Simulation summary

Calculations on CoPdZrSi2 in F222, No. 22 (F222-ordered) with PET-OMat-S (machine-learned potential) yield a ΔEf of -0.77 eV atom⁻¹.
Calculations on MnFeAu4Pd3 in P-1, No. 2 (ordered, space group P-1, 100% unlike pairs) with r²SCAN yield a magnetic moment per atom of 0.90 Bohr magnetons per atom.
With MACE-MPA-0 (machine-learned potential), we obtain for gallium antimonide in P2/m, No. 10 a cell volume per atom of 24.1 Å³/atom.
Calculations on SrOsFeSe6 in P-31m, No. 162 with PBEsol (remark: not the ground state) yield a cell volume per atom of 21.9 Å³/atom.